First-principles data

When Fe2TlSe2 in I4/mmm is calculated with DFT-r2SCAN, the largest atomic spin magnetic moment is 3.263 μB. When Cs4CrTe4(110) surface in I-42m (10.6 Å thin film) is calculated with DFT-r2SCAN, the largest atomic spin magnetic moment is 2.778 μB. We ran PBEsol+SOC on ferrous pseudobrookite (FeTi2O5) and found that its largest atomic spin magnetic moment is 3.583 μB and its maximum magnitude of the site-projected orbital moment is 0.093 μB. When VHfTaO6(100) surface in P42nm (4.7 Å thin film) is calculated with DFT-r2SCAN, the largest atomic spin magnetic moment is 1.524 μB. When a sheet of CrSeI in Pmmn (1 layer) is calculated with HSEsol, the largest atomic spin magnetic moment is 3.136 μB. When Rb2MoCl4Br2 in I4/mmm is calculated with DFT-HSE06, the largest atomic spin magnetic moment is 1.518 μB. When K2NiCl4(100) surface in I4/mmm (11.8 Å thin film) is calculated with DFT-HSE06, the largest atomic spin magnetic moment is 1.732 μB. When phosphorus substituting for sulfur (3-fold site) in a sheet of Pd3V2S8 (3.12% P substitution) is calculated with HISS, the largest atomic spin magnetic moment is 1.121 μB. When a (11-20) film of GdCuO2 (about 7 Å thick (on the ordered crystal's own axes), with Ga for the outermost Gd) is calculated with DFT-PBEsol, the largest atomic spin magnetic moment is 6.846 μB. When LaCrSe3(010) surface in Pnma (3.9 Å thin film) is calculated with DFT-PBEsol, the largest atomic spin magnetic moment is 2.651 μB. We ran DFT-r2SCAN on a neutral vacancy on the bromine sublattice in a sheet of YHBrI (36 atoms per supercell) (remark: doubtful: differences from other cells or methods may come from unequal k-meshes, smearings or other settings) and found that its largest atomic spin magnetic moment is 0.061 μB. We ran MS1 on MgV2Cl6 in C2/m (remark: not the ground state) and found that its largest atomic spin magnetic moment is 2.665 μB. We ran DFT-r2SCAN on chromium substituting for germanium in GeCu2O4 in C2/c (1-in-4 replacement) (remark: doubtful) and found that its largest atomic spin magnetic moment is 1.521 μB. We ran TASK on a neutral F vacancy (site 3 of 3) in KFeAgF6 in C2 (27-atom cell) and found that its largest atomic spin magnetic moment is 4.355 μB. When pyroxene-type FeGeO3 is calculated with EV93, the largest atomic spin magnetic moment is 3.643 μB. When Mg2Y3CrS8 in R-3m is calculated with WC, the largest atomic spin magnetic moment is 3.091 μB.